Simulation summary

With r2SCAN+rVV10 shifted to the HSE06 gap, we obtain for Na2Pb3NpS6 (space group C2/m) a refractive index at 589 nm (at 12° from a) of 2.86, a refractive index at 589 nm (along b) of 2.91 and a refractive index at 589 nm (at 31° from c) of 3.07.